Q: What does r2SCAN+U give for NiNbO4 (C2/m)?
A: The states at the Fermi level is 0.22 per eV per atom.

Task: estimate the r2SCAN result for La2IrPt3Sn4 (P-4m2).
Answer: states at the Fermi level 0.58 per eV per atom

Q: What does r2SCAN give for MgHf4InN2 (P-6m2)?
A: The states at the Fermi level is 0.43 per eV per atom.

Task: estimate the r2SCAN result for Ag5Al4 (P-1).
Answer: states at the Fermi level 0.19 per eV per atom

Task: estimate the r2SCAN+U result for Sr3CoFe2O9 (C2/m).
Answer: states at the Fermi level 0.077 per eV per atom

Task: estimate the r2SCAN result for Hf4C2BiSb (P-6m2).
Answer: states at the Fermi level 0.39 per eV per atom

Q: What does r2SCAN+U give for FeCr2IrO8 (Cmmm)?
A: The states at the Fermi level is 0.43 per eV per atom.

Task: estimate the r2SCAN result for Cu8SnS8 (P-4m2).
Answer: states at the Fermi level 0.66 per eV per atom

Task: estimate the r2SCAN result for La2Pd4Ge3P (P-4m2).
Answer: states at the Fermi level 0.60 per eV per atom

Q: What does r2SCAN give for AcRhSiN (P4/nmm)?
A: The states at the Fermi level is 0.28 per eV per atom.

Q: What does r2SCAN give for Mo5B2P (I4/mcm)?
A: The states at the Fermi level is 0.61 per eV per atom.

Q: What does r2SCAN give for LaPd2CuGa2 (Cmmm)?
A: The states at the Fermi level is 0.64 per eV per atom.

Q: What does r2SCAN give for MoMnIr6 (P4/mmm)?
A: The states at the Fermi level is 0.60 per eV per atom.

Q: What does r2SCAN give for Sr2In17 (R-3m)?
A: The states at the Fermi level is 0.38 per eV per atom.

Task: estimate the r2SCAN result for Zr2Bi (I4/mmm).
Answer: states at the Fermi level 0.64 per eV per atom

Task: estimate the r2SCAN result for UPb3 (Pm-3m).
Answer: states at the Fermi level 0.62 per eV per atom

Q: What does r2SCAN give for SrPdCuGa (R3m)?
A: The states at the Fermi level is 0.45 per eV per atom.

Task: estimate the r2SCAN result for BiRh2Se2 (P21/m).
Answer: states at the Fermi level 0.50 per eV per atom

Q: What does r2SCAN give for BaNiZr2N4 (Cmcm)?
A: The states at the Fermi level is 0.12 per eV per atom.

Task: estimate the r2SCAN result for Zr2Fe12P7 (P-6).
Answer: states at the Fermi level 0.26 per eV per atom

Task: estimate the r2SCAN result for Pd4CuAg (P4/mmm).
Answer: states at the Fermi level 0.89 per eV per atom

Q: What does r2SCAN+rVV10 give for La3Bi2Se (P-3m1)?
A: The states at the Fermi level is 0.36 per eV per atom.

Task: estimate the r2SCAN result for V2RuGa (Immm).
Answer: states at the Fermi level 0.88 per eV per atom

Q: What does r2SCAN give for Ca3Pt2Ga4 (C2/m)?
A: The states at the Fermi level is 0.49 per eV per atom.